Calculated properties

the reaction N2H4* → 2 NH2* on Rh(111) precovered with 1.3 acac per nm², 1.57 nm² cell, acac: acetylacetonate
functional: r²SCAN+rVV10//rev-vdW-DF2
remark: the same calculation in rev-vdW-DF2 missed its lab check on clean surfaces' barriers; any barrier to entering the layer is left out; the slab's lower magnetic state isn't used
ETS relative to the gas-phase reactant: -1.41 eV

pristine C54 TiSi₂(001), O atom (bonded to Mo, and to Si and Ti of the surface) of intact adsorbed MoO2Cl2, coverage 0.64 per nm²
functional: PBEsol ΔSCF on r²SCAN+rVV10 geometries
remark: not checked against measurements; the thin slab distorts; the surface is metastable, as it has a lower form; partly dissociated, with a bond stretched by over 18%; at best metastable, as a reacted form is lower
O 1s XPS chemical shift referenced to O bonded to Mo in the free MoO₂Cl₂ molecule after addition of the adsorbate-free surface's work function: -4.38 eV

gaseous SiH(NEt2)2⁺, cation of: bis(diethylamido)hydridosilicon
functional: ωB97M-V//ωB97X-D3(BJ)
multiplicity of the most stable spin state: 1

rutile TiO₂ codoped with 1 Al_Ti and 1 F_O per 8 f.u., lowest arrangement found, (110) film clamped to the lattice of RuO2, space group Cm, the ideal rutile cell's axes a ≤ b
functional: PBEsol on r²SCAN+rVV10 geometries
remark: not checked against measurements
average BEC of Al along a: 3.67 e
⟨Z*bb⟩ of Al: 3.67 e
mean cc component of the Born effective charge tensor of Al: 3.78 e
average BEC of Ti along a: 5.96 e
⟨Z*bb⟩ of Ti: 5.96 e
mean cc component of the Born effective charge tensor of Ti: 6.53 e

InGaZnO₄ in the amorphous phase, O atom (bonded to 1 Ga and 3 Zn; 2.74 Å from the defect) at an O vacancy (charge +2; the missing O was bonded to 1 In, 1 Ga and 1 Zn; nearest metals In at 2.1 Å, Zn at 2.2 Å, Ga at 2.4 Å, Zn at 2.9 Å and Zn at 3.0 Å)
functional: DFT (r2SCAN)
remark: not checked against measurements; a learned potential made the glass; without the cell's charged background, about 0.2 eV higher per unit of positive charge; with the core hole its sign may differ
initial-state chemical shift of the O 1s binding energy from its mean in the defect-free film: 0.41 eV
initial-state chemical shift of the O 1s XPS binding energy from the same atom's defect-free value: 0.24 eV

the reaction Ru(CH2CHCHCH2)(CO)3(g) + 4/3 HCHO(g) → Ru(s) + 2 C2H2(g) + 13/3 CO(g) + 7/3 H2(g)
functional: ωB97M(2) with measured sublimation enthalpies
remark: the same calculation in ωB97M-V missed its lab check
reaction enthalpy ΔH at T = 298 K: 5.92 eV

hydroxylated m-ZrO₂(-111), bridging OH coverage 4.5 nm⁻², reaction O-H* + Hf(NMe2)4 → O-Hf(NMe2)3* + HNMe2 (Hf(NMe2)4 = tetrakis(dimethylamido)hafnium) at a full inhibitor layer of (dimethylamino)trimethylsilane (bound by SiMe3(NMe2) + H* → SiC3H9* + C2H7N; 3.0 per nm²), less one molecule per cell,, 1.33 nm² cell
functional: optB88-vdW//r²SCAN+rVV10
remark: not checked against measurements
transition-state energy relative to the separated reactants: -0.49 eV
activation barrier relative to the adsorbed state: 0.46 eV
change in transition-state energy due to the inhibitor (inhibited − uninhibited, most favorable site on each): 1.73 eV
ΔE_rxn (separated reactants → adsorbed products): -1.29 eV
reaction energy including product desorption, relative to the separated reactants: -1.32 eV

α-cristobalite SiO2(101) with 4.9 NH2 per nm², C atom (in C9H24HfN3; bonded to 3 H and N; one of 3 alike) of the adsorbed product of the step N-H* + Hf(NEtMe)4 → N-Hf(NEtMe)3* + HNEtMe, coverage 0.61 per nm²
functional: r²SCAN ΔSCF on r²SCAN+rVV10 geometries
remark: not checked against measurements; one of several forms of this termination; the surface is metastable, as it has a lower form; the product may have lower forms
C 1s core-electron binding energy (CEBE) relative to that of C with 3 H and one N as bonded neighbors in the free TEMAH molecule: -0.99 eV
initial-state term ΔE_init of the C 1s binding-energy shift from C with 3 H and one N as nearest neighbours in Hf(NEtMe)4 vapour: -0.57 eV
final-state contribution to the C 1s core-level shift relative to C bonded to 3 H and N in gas-phase Hf(NEtMe)4: -0.42 eV

gaseous SiCl2I⁺, cation of: dichloroiodosilyl radical
functional: ωB97M-V//ωB97X-D3(BJ)
multiplicity of the most stable spin state: 1

polar orthorhombic (Pca21) Hf₀.₇₅Zr₀.₂₅O₂, stress-free, one quasi-random Hf24Zr8O64 cell, uniform polarization reversal with oxygen crossing the cation planes, through Pbcm
functional: HSE06 on r²SCAN+rVV10 geometries
remark: not checked against measurements
switching barrier Eb: 190.7 meV per formula unit

SiCl₂OC(CH₃)(CHC(CH₃)(O))* → SiClOC(CH₃)(CHC(CH₃)(O))* + Cl* on Ni/Si-terminated NiSi(111)
functional: harmonic transition-state theory on RPBE//rev-vdW-DF2
remark: the surface itself rearranges
base-10 logarithm of the forward reaction rate constant in s⁻¹ at 200 °C: 5.5
base-10 logarithm of the forward reaction rate constant in s⁻¹ at 300 °C: 6.8
base-10 logarithm of the forward reaction rate constant in s⁻¹ at 400 °C: 7.7
log10 of the reverse rate constant in s⁻¹ at 300 °C, per site at unit coverages: 2.6

gaseous AlCl2(StBu), name: (tert-butanethiolato)dichloroaluminium
functional: binary-encounter-Bethe (BEB) theory on Hartree-Fock orbitals with an ωB97M-V threshold
remark: not checked against measurements
peak value of the total electron ionisation cross-section Q_ion: 22.1 Å²
E(σ_max) for electron-impact ionization: 70 eV

Si₂H₆* dissociation to SiH₃SiH₂* + H* on O/Mo(110) with 8.0 O atoms/nm², 1.12 nm² cell
functional: harmonic transition-state theory on rev-vdW-DF2
remark: this method missed its lab check on clean surfaces' barriers; the layer rearranges into a higher form than its reference, and a lower one may exist; an adsorbate has partly split; an adsorbed state may be short-lived; it may split as it lands
base-10 logarithm of the forward reaction rate constant in s⁻¹ at 200 °C: 12.6
base-10 logarithm of the forward reaction rate constant in s⁻¹ at 300 °C: 12.7
base-10 logarithm of the forward reaction rate constant in s⁻¹ at 400 °C: 12.7

gaseous Se(tBu)Cl, name: (tert-butyl)chloroselenium
functional: ωB97M-V//ωB97X-D3(BJ)
remark: not checked against measurements
vertical ionisation energy (VIE): 8.51 eV
adiabatic ionization potential: 8.38 eV
adiabatic electron affinity Eea: 1.45 eV
anion VDE: 2.99 eV

diamond cubic Si (Fd-3m), substitutional Bi dopant (Bi_Si), net spin 0 μB at charge +1 and 1 μB at charge 0
functional: HISS
remark: depends on the cell's size; such values missed their lab check
photoluminescence linewidth at 0 K for recombination of a valence-band hole with the defect in charge state 0: 0.05 eV

reaction Rh(SiH₃)(CO)₄⁺(g) → Rh(CO)₄⁺(g) + SiH₃(g)
functional: ωB97M-V//ωB97X-D3(BJ)
remark: not checked against measurements
dissociation energy at 0 K: 1.34 eV

hydroxylated m-HfO₂(-111) with terminal and bridging OH coverages of 2.3 and 2.3 nm⁻², O atom (bonded to C, and to Hf of the surface; O-C 1.28 Å, O-surface Hf 2.22 Å) of intact adsorbed W(CO)6, coverage 0.76 per nm²
functional: r²SCAN ΔSCF on r²SCAN+rVV10 geometries
remark: its lab check passed, but had no case like this; a bond of the surface opens
O 1s binding energy (referenced to the vacuum level of the adsorbate-free surface, calibrated to one measured line): 536.51 eV
O 1s core-level shift with respect to the substrate line: 1.31 eV
initial-state contribution to the O 1s core-level shift relative to the substrate peak: 0.80 eV
screening component of the substrate-referenced oxygen 1s binding-energy shift: 0.51 eV

the CsCl-type RuAl(110) / L12 Al3Sc(111) junction, listed from the bottom up, matched at 12:5 surface cells, strained by up to 1.6%, each crystal's close-packed rows turned from the last one's by 19°
functional: DFT (r2SCAN)
remark: an idealized interface
interlayer spacing (between the lower RuAl and the upper Al3Sc): 2.28 Å
shortest Al-Al distance (between the lower RuAl and the upper Al3Sc): 2.60 Å
d_min(Al–Sc) between the lower RuAl and the upper Al₃Sc: 2.71 Å
d_min(Ru–Al) between the lower RuAl and the upper Al₃Sc: 2.38 Å
d_min(Ru–Sc) between the lower RuAl and the upper Al₃Sc: 2.50 Å

gaseous Rh(CO)3⁺, singlet, cation of: tricarbonylrhodium
functional: ωB97X-D3(BJ)
shortest Rh–C bond length (central atom to ligand): 1.852 Å
maximum Rh–C distance (central atom to ligand): 1.988 Å
smallest C–Rh–C bond angle: 89 °
θ_max(C–Rh–C): 178 °

short-circuited SrRuO₃/PbTiO₃/SrRuO₃ (001) capacitor with a tetragonal P4mm film and RuO₂-terminated electrodes, 17 cation planes thick, ending in PbO, cubic perovskite SrRuO3 strained to fit the film, abrupt single-domain model, with Ba in place of all the outermost cations at its top interface, polarized away from the top interface, at the interface that the polarization points toward
functional: r²SCAN+rVV10
remark: not checked against measurements
number of contacts per unit area between film O and electrode Ru atoms: 6.6 per nm²
shortest O(film)–Ru(electrode) distance: 2.09 Å
mean contact distance between the film's oxygen and the electrode's ruthenium atoms: 2.09 Å
number of contacts per unit area between film Pb and electrode Ru atoms: 26.6 per nm²
shortest Pb(film)–Ru(electrode) distance: 3.29 Å
mean contact distance between the film's lead and the electrode's ruthenium atoms: 3.29 Å

OH-terminated amorphous Al₂O₃ (7.2 OH nm⁻²), reaction O-H* + SiHCl3 → O-SiHCl2* + HCl, 1.11 nm² cell, gas at 10 Pa
functional: transition-state theory on rev-vdW-DF2//r²SCAN+rVV10
remark: this method missed its lab check on sticking probabilities; includes a surface proton's move; one patch of a glass that a learned potential made; other bonds change too; the slab has a lower form
Arrhenius activation energy of the surface reaction starting from the adsorbed state at 250 °C: 0.15 eV
common logarithm of the forward reaction rate coefficient (per second, from the adsorbed state) at 250 °C: 11.4

Sr–Bi pair (neutral atoms, isolated), lowest electronic state found, head-on collision, by centre-of-mass energy
functional: scalar-relativistic ωB97M-V
remark: not checked against measurements
minimum interatomic separation R_min in a collision at 300 eV: 0.997 Å
minimum interatomic separation R_min in a collision at 1000 eV: 0.738 Å
minimum interatomic separation R_min in a collision at 3000 eV: 0.534 Å

a-SiO₂ with one OH per six Si and one extra Mg atom, charge +2, mean over cells
functional: DFT (r2SCAN)
remark: the glass is a bond-switching model
Bader net charge qB of Mg at the top of the migration barrier: 1.82 e
total magnetic moment at the transition state of migration: 0 μ_B
nearest-neighbor distance of Mg at the transition state of migration: 2.07 Å
host strain energy at the saddle point of the hop: 2.23 eV

α-AlF₃(01-12) with an added AlF₃ monomer, reaction Al(CH3)* + F* + Al(CH3)3(g) → Al(CH3)2* + AlF(CH3)2(g) at the added Al atom (originally bonded to 5 F), 1.92 nm² cell
functional: rev-vdW-DF2//r²SCAN+rVV10
remark: not checked against measurements
reaction energy of ligand uptake: 0.11 eV